r2SCAN+D3(BJ) run on KBaTa2O6 (I4/mmm) finished: D(E) averaged from about 0.4 eV below to about 0.4 eV above EF = 0.172 states/eV per atom
HSE06 run on (010)-oriented ordered Ta0.5Nb0.5W3 surface (Imm2), 4.5 Å thick film finished: work function Φ = 4.70 eV
SG4 run on TaWRu6 (P4/mmm), neutral Ta vacancy, 32-atom cell finished: D(E) averaged from about 0.4 eV below to about 0.4 eV above EF = 1.146 states/eV per atom
rVV10 run on YAuSi (P6_3/mmc), neutral V_Y defect, 24-atom supercell, elemental reference states finished: formation enthalpy = 3.60 eV
MS-PBEl run on Nb2S (P4/nmm) finished: D(E) averaged from about 0.4 eV below to about 0.4 eV above EF = 0.567 states/eV per atom
r2SCAN+rVV10 run on Ag2GaBO4 (I-4) finished: formation enthalpy = -1.52 eV/atom
PBEsol run on Pt4PdCu4 (I4/mmm), neutral V_Cu defect, supercell of 27 atoms finished: D(E) averaged from about 0.4 eV below to about 0.4 eV above EF = 0.869 states/eV per atom
optB88-vdW run on NbPtPd4 (Cmmm) finished: mean atomic volume = 15.7 Å³ per atom